compound, symmetry, system, theory, remark, result
CaCo₂P₂, "P3₂21, trigonal", "As_P defect, 16.7% As-doped", LDA, -, computed gap between filled and empty levels 0.000 eV
CdHg2SeTe2, I-4m2, "Bi substituting for Te, 1 in 10", r2SCAN, -, computed gap between filled and empty levels 0.000 eV
ordered In₀.₇₅Ga₀.₂₅As₀.₇₅Sb₀.₂₅, "P1, triclinic", -, r2SCAN+D3(BJ), -, computed gap between filled and empty levels 0.020 eV
ordered In₀.₅Ga₀.₂₅Al₀.₂₅Te, "I4̄2m, tetragonal", "Cd_In defect, 1 out of 8", r2SCAN, -, computed gap between filled and empty levels 0.000 eV
ZrS3, P21/m, "Al substituting for Zr, 1 in 8", DSH, -, computed gap between filled and empty levels 0.961 eV; net spin moment of the cell 1 μB; largest spin moment on one atom 0.161 μB
NpSeO₅, -, freestanding sheet, HSEsol, -, computed gap between filled and empty levels 3.345 eV; largest spin moment on one atom 1.103 μB
In₃PAs₂, "P3m1, trigonal", "neutral V_In defect (site 6 of 6), 48-atom host supercell", HSE06, -, computed gap between filled and empty levels 0.000 eV; largest spin moment on one atom 0.108 μB
RuPSe, "P2₁/c, monoclinic", "Te_P defect, 12.5% Te-doped", TASK, -, computed gap between filled and empty levels 0.000 eV
K2VCl3F, Immm, "S substituting for Cl (next to 1 V), 1 in 15", r2SCAN+D3(BJ)-ATM, not the ground state, computed gap between filled and empty levels 0.295 eV
BaPbHgO₂Br₂, "Cm, monoclinic", "Cu_Hg defect, 1 out of 4", DD-RSH-CAM, -, computed gap between filled and empty levels 4.572 eV; net spin moment of the cell 1 μB; largest spin moment on one atom 0.861 μB
Mg₃Cd₃Se₄Te₂, "P3m1, trigonal", "Sb_Te defect (next to 4 Cd), 1 out of 8", DD-r2SCANH, -, computed gap between filled and empty levels 0.000 eV
rhombohedral germanium telluride, -, "Cr_Ge defect, 12.5% Cr-doped", r2SCAN, -, computed gap between filled and empty levels 0.000 eV
ordered In₀.₆₂₅Ga₀.₃₇₅As₀.₃₇₅Sb₀.₆₂₅, "Cm, monoclinic", -, HSE06, -, computed gap between filled and empty levels 0.018 eV
Cs2UO2Cl4, C2/m, "neutral U vacancy, 36-atom cell", N12, -, computed gap between filled and empty levels 0.584 eV
Li₂GeZrSe₄, "P2/m, monoclinic", "P_Se defect (next to 2 Ge, 3 Li and 1 Zr), 25% P-doped", HSE06, -, computed gap between filled and empty levels 0.000 eV
Ag₅InF₈, "I4̄, tetragonal", "neutral V_Ag defect (4-fold site), 28-atom host supercell", HSEsol, -, computed gap between filled and empty levels 1.306 eV; net spin moment of the cell 1 μB; largest spin moment on one atom 0.612 μB
V3Zn2N, P4132, "neutral Zn vacancy, 24-atom cell", r2SCAN, -, computed gap between filled and empty levels 0.000 eV
K2NaGaI4, P2/m, "Se substituting for I (next to 2 Ga, 3 K and 1 Na), 25% Se", PBEsol, -, computed gap between filled and empty levels 0.000 eV
Na₃Ca₃AlSb₄, "P6₃mc, hexagonal", "Sc_Ca defect, 1 out of 12", PBEsol, -, computed gap between filled and empty levels 0.000 eV
ordered In₀.₅Al₀.₅P₀.₁₂₅As₀.₈₇₅, "R3m, rhombohedral", "neutral V_In defect (site 1 of 4), 48-atom host supercell", LDA, -, computed gap between filled and empty levels 0.000 eV
cubic perovskite strontium titanate, -, "Zn_Ti defect, 1 out of 8", PBE0, "doubtful: a hybrid seldom loses a moment, so this one has probably kept a false state from its start", computed gap between filled and empty levels 0.000 eV; net spin moment of the cell 0.000 μB; largest spin moment on one atom 0.009 μB
kesterite copper zinc germanium sulfide, -, "Ti_Zn defect, 1 out of 4", HSE06, -, computed gap between filled and empty levels 0.896 eV; net spin moment of the cell 2 μB; largest spin moment on one atom 1.404 μB
Mg2Sn2P3As, C2, "Ge substituting for P (site 1 of 2), 1 in 12", HSE06, -, computed gap between filled and empty levels 0.593 eV; net spin moment of the cell 1 μB; largest spin moment on one atom 0.301 μB
Sc₂SSe₂, "Immm, orthorhombic", "As_Se defect, 6.25% As-doped", HSE06, "doubtful: the cells may be in different spin or electronic states, so their differences needn't come from the stated change", computed gap between filled and empty levels 0.000 eV
stannite Cu2CdSnS4, I-42m, -, HSE06, -, computed gap between filled and empty levels 1.189 eV
Al₇As₂Sb₅, "Cm, monoclinic", "neutral V_Al defect (site 7 of 7), 42-atom host supercell", HSE06, -, computed gap between filled and empty levels 0.000 eV
LaAsS, "Pnma, orthorhombic", -, HISS, -, computed gap between filled and empty levels 0.071 eV
ordered Cd₀.₅Zn₀.₅O, "Cm, monoclinic", "In_Cd defect (site 4 of 4), 1 out of 8", PBEsol, -, computed gap between filled and empty levels 0.000 eV
GaAlNP, Cm, "S substituting for P (site 2 of 3), 1 in 9", LDA, -, computed gap between filled and empty levels 0.000 eV
Ga₄Al₂As₃Sb₃, "P3m1, trigonal", "neutral V_As defect (site 3 of 3), 36-atom host supercell", r2SCAN, -, computed gap between filled and empty levels 0.000 eV
GaPb7S4Te4, Cm, close pair, HSE06, -, computed gap between filled and empty levels 0.171 eV
ordered Sn₀.₄Si₀.₆, "I4̄m2, tetragonal", "neutral V_Si defect (site 3 of 3), 30-atom host supercell", HSE06, -, computed gap between filled and empty levels 0.000 eV